First-principles data

According to r²SCAN+rVV10, MnC₁₂N₄H₈Se₂Cl₂ (P1̄, No. 2) has an electrons per atom (filled shells, Mn 3d) of 5.2, a band centre from the valence band top (filled shells, Mn 3d) of -1.92 eV, an electrons per atom (filled shells, C 2p) of 2.8, a band centre from the valence band top (filled shells, C 2p) of -5.45 eV, an electrons per atom (filled shells, N 2p) of 3.6 and a band centre from the valence band top (filled shells, N 2p) of -4.40 eV.
At the r²SCAN level, PdPt₄Sb₂ (P4/mmm, No. 123) shows an electrons per atom (filled shells, Pd 4d) of 9.4, a band centre from the Fermi level (filled shells, Pd 4d) of -3.17 eV, an electrons per atom (filled shells, Pt 5d) of 9.1, a band centre from the Fermi level (filled shells, Pt 5d) of -3.48 eV, an electrons per atom (filled shells, Sb 5s) of 1.6 and a band centre from the Fermi level (filled shells, Sb 5s) of -10.41 eV.
At the r²SCAN level, SnGeF6 (C2/c) shows an electrons per atom (filled shells, Sn 5s) of 1.8, a band centre from the valence band top (filled shells, Sn 5s) of -2.31 eV, an electrons per atom (filled shells, Sn 5p) of 0.7, a band centre from the valence band top (filled shells, Sn 5p) of -3.73 eV, an electrons per atom (filled shells, Ge 4s) of 0.5 and a band centre from the valence band top (filled shells, Ge 4s) of -8.45 eV.
According to r²SCAN+rVV10, Ba₂LaInS₅ (Cmc2₁, No. 36) has an electrons per atom (filled shells, Ba 5p) of 6.0, a band centre from the valence band top (filled shells, Ba 5p) of -11.57 eV, an electrons per atom (filled shells, La 5d) of 1.8, an electrons per atom (filled shells, La 4f) of 0.2, a band centre from the valence band top (filled shells, La 4f) of -0.78 eV and an electrons per atom (filled shells, In 5s) of 1.0.
At the r²SCAN level, KBa₄Sb₃O₁₂ (Im3̄m, No. 229) shows an electrons per atom (filled shells, K 3p) of 5.9, a band centre from the valence band top (filled shells, K 3p) of -10.29 eV, an electrons per atom (filled shells, Ba 5p) of 5.9, a band centre from the valence band top (filled shells, Ba 5p) of -10.57 eV, an electrons per atom (filled shells, Sb 5s) of 0.7 and a band centre from the valence band top (filled shells, Sb 5s) of -7.34 eV.
According to r²SCAN, Ca₄HfTa₃N₈ (R3̄m, No. 166) has an electrons per atom (filled shells, Hf 5d) of 2.1, a band centre from the Fermi level (filled shells, Hf 5d) of -4.94 eV, an electrons per atom (filled shells, Ta 5d) of 2.9, a band centre from the Fermi level (filled shells, Ta 5d) of -4.84 eV, an electrons per atom (filled shells, N 2p) of 4.4 and a band centre from the Fermi level (filled shells, N 2p) of -4.65 eV.
According to r²SCAN, Pb₂BiAlS₅ (Cmc2₁, No. 36) has an electrons per atom (filled shells, Al 3p) of 1.6, an electrons per atom (filled shells, S 3p) of 4.7 and a band centre from the valence band top (filled shells, S 3p) of -2.25 eV.
At the r²SCAN level, Zn₄MnSe₅ (Cm, No. 8) shows an electrons per atom (filled shells, Zn 3d) of 10, a band centre from the valence band top (filled shells, Zn 3d) of -6.48 eV, an electrons per atom (filled shells, Mn 3d) of 5.3, a band centre from the valence band top (filled shells, Mn 3d) of -2.52 eV, an electrons per atom (filled shells, Se 4p) of 5.2 and a band centre from the valence band top (filled shells, Se 4p) of -2.55 eV.
According to r²SCAN+rVV10, Ta₂S₈I (I422, No. 97) has an electrons per atom (filled shells, Ta 5d) of 3.8, an electrons per atom (filled shells, S 3p) of 4.2, an electrons per atom (filled shells, I 5p) of 5.4 and a band centre from the Fermi level (filled shells, I 5p) of -1.16 eV.
At the r²SCAN level, Ag₄SbSe (P4/mmm, No. 123) shows an electrons per atom (filled shells, Se 4p) of 4.9 and a band centre from the Fermi level (filled shells, Se 4p) of -3.46 eV.
At the r²SCAN+U level, CaCu₂F₆ (C2/m, No. 12) shows an electrons per atom (filled shells, Cu 3d) of 9.1, a band centre from the valence band top (filled shells, Cu 3d) of -2.63 eV, an electrons per atom (filled shells, F 2p) of 5.8 and a band centre from the valence band top (filled shells, F 2p) of -2.80 eV.
At the r²SCAN level, TaNb₂Mn₈Al (P3m1, No. 156) shows an electrons per atom (filled shells, Ta 5d) of 4.1, a band centre from the Fermi level (filled shells, Ta 5d) of -2.20 eV, an electrons per atom (filled shells, Nb 4d) of 4.5, a band centre from the Fermi level (filled shells, Nb 4d) of -2.19 eV, an electrons per atom (filled shells, Mn 3d) of 5.7 and a band centre from the Fermi level (filled shells, Mn 3d) of -2.78 eV.
According to r²SCAN+rVV10, SrBi2S4 (Cmcm) has an electrons per atom (filled shells, Bi 6s) of 2.0, a band centre from the valence band top (filled shells, Bi 6s) of -9.95 eV, an electrons per atom (filled shells, Bi 6p) of 2.1, an electrons per atom (filled shells, S 3p) of 4.9 and a band centre from the valence band top (filled shells, S 3p) of -2.11 eV.
At the r²SCAN level, Nd₃MnGaS₇ (P6₃, No. 173) shows an electrons per atom (filled shells, S 3p) of 4.7 and a band centre from the valence band top (filled shells, S 3p) of -2.63 eV.
At the r²SCAN level, Ag₂Au₂Sn (P4/mbm, No. 127) shows an electrons per atom (filled shells, Ag 4d) of 9.8, a band centre from the Fermi level (filled shells, Ag 4d) of -4.61 eV, an electrons per atom (filled shells, Au 5d) of 9.7, a band centre from the Fermi level (filled shells, Au 5d) of -4.56 eV, an electrons per atom (filled shells, Sn 5s) of 1.7 and a band centre from the Fermi level (filled shells, Sn 5s) of -7.05 eV.
At the r²SCAN+rVV10 level, C₁₈H₁₈O₅ (C2, No. 5) shows an electrons per atom (filled shells, C 2p) of 2.7, a band centre from the valence band top (filled shells, C 2p) of -5.11 eV, an electrons per atom (filled shells, H 1s) of 0.7, a band centre from the valence band top (filled shells, H 1s) of -5.69 eV, an electrons per atom (filled shells, O 2p) of 4.5 and a band centre from the valence band top (filled shells, O 2p) of -3.92 eV.